Simulation summary

## H1 N71 W4 in P1
HSE06+D3 results
remark: the magnetic order is undecided
maximum local magnetic moment: 0.36 μB

## Ge2 O6 Si1 in P4₂/mnm
TASK results
computed energy difference ΔEg between the smallest direct and fundamental band gaps in TASK: 0.00 eV